Calculated properties

Compound, Symmetry, System, Functional, Remark, Result, experiment
ordered CdTe0.5S0.5, P-4m2, -, Stillinger-Weber (force field), without LO-TO splitting, top optical phonon 362 cm⁻¹, -
ordered Mg0.5Zn0.5O, P3m1, -, PBE0@PBE, -, calculated band gap 3.85 eV, Mg0.5Zn0.5O (alloy): band gap 4.5 eV (film)
HfTiS2Se2, -, "sheet, +3% biaxial strain in its plane", PBE, doubtful, electron affinity 5.43 eV, -
SiO2, Cc, under uniaxial strain of -1.2% in the [010] direction, rev-vdW-DF2, -, mean electron mass 0.53 electron masses, "SiO2 (amorphous): electron mass 0.5 m_e (film, tunnelling effective mass, thermally grown thin oxide, Fowler-Nordheim tunnelling)"
CoNiSi4, P4/mmm, -, GFN1-xTB (tight binding), -, volume 14.2 Å³ per atom, -
wurtzite ZnSe, P63mc, -, PBE, -, shear modulus (Hill average) 26.79 GPa; Young's modulus (Hill average) 69.57 GPa; elastic constant C11 95.56 GPa; elastic constant C12 43.11 GPa; elastic constant C13 32.06 GPa, "ZnSe (F-43m): shear modulus 29 GPa (polycrystal, 298 K), Young's modulus 70 GPa (polycrystal, CVD)"
BaSiO3, Amm2, -, PBEsol, -, volume 13.2 Å³ per atom, -
Sb2Se3, Pnma, +1% isotropic strain within the (100) plane, PBE+D3(BJ), -, "hole mass (harmonic mean over directions) 0.451 m_e; energy relative to the unstrained cell 1.261 meV/atom; mean in-plane stress, positive in tension 0.783 GPa", -
Li2HgPb, P63/mmc, -, PET-OMat-S (machine-learned potential), -, shear modulus (Hill average) 4.78 GPa; Young's modulus (Hill average) 13.37 GPa; elastic constant C11 39.83 GPa; elastic constant C12 38.49 GPa; elastic constant C13 2.34 GPa; elastic constant C33 41.29 GPa, -
ZrV3Si4, Pm, -, RPBE, -, volume 14.7 Å³ per atom, -
Ti6CoCu, P-6m2, -, WC, -, net moment 0.00 μB per atom, -
LiBS2, P3m1, under uniaxial strain of +2% in the [0001] direction, SevenNet-l3i5 (machine-learned potential), -, volume 15.3 Å³ per atom, -
ordered SiAs0.5P0.5, -, "isolated sheet, -2% in-plane biaxial strain", PBEsol, -, electron affinity 3.83 eV, -
ordered Mg0.5Cd0.5Te, R-3m, -, LDA, -, volume 26.4 Å³ per atom, -
rocksalt MgS, Fm-3m, -, PBE+D3, -, mean electronic relative permittivity 5.422; long-wavelength refractive index (mean over directions) 2.329; birefringence (extraordinary less ordinary index) 0.000, "electronic permittivity 5.11 (rock-salt), refractive index 2.271 (at 589 nm, 298 K)"
Zr3N4, I-43d, -, PBEsol, -, volume 15.6 Å³ per atom, -
YInAl2O6, P-3m1, -, MACE-MPA-0 (machine-learned potential), -, elastic constant C44 123.4 GPa; Poisson's ratio (Hill average) 0.294; longitudinal speed of sound in a polycrystal 7.535 km/s; transverse speed of sound in a polycrystal 4.073 km/s; elastic Debye temperature 596.5 K, -
Ba2HgB2O6, R-3m, at 12 GPa, PBE, -, lattice constant a 5.408 Å; lattice constant c 16.70 Å; density 6.984 g/cm³; mean distance to the nearest neighbour 1.707 Å; shortest distance from O to its first shell of neighbours 1.377 Å; longest distance from O to its first shell of neighbours 1.377 Å, -
PbZrO3, Pnma, -, PBEsol, -, calculated band gap 2.61 eV, -
Pt7Ge2Si2, P3m1, -, r2SCAN, -, volume 16.3 Å³ per atom, -
ordered Sn0.25Ge0.75, P63mc, under uniaxial strain of +1.5% in the [0001] direction, GFN1-xTB (tight binding), -, volume 26.3 Å³ per atom, -
Hf2ZrCN2, P-3m1, under uniaxial strain of +1% in the [0001] direction, PBEsol, -, mean transverse strain -0.252 %, -
InAlN2, P3m1, +0.75% uniaxial strain along [1-100], GW (G0W0 from PBE), -, calculated band gap 1.80 eV, "Al0.5In0.5N (alloy, wurtzite, P63mc): optical gap 2.56 eV (film, sputtered on sapphire, degenerate n-type 10^20-10^21 cm-3, Burstein-Moss shifted)"
CsAlSeTe, Fmmm, -, PBEsol, -, volume 32.8 Å³ per atom, -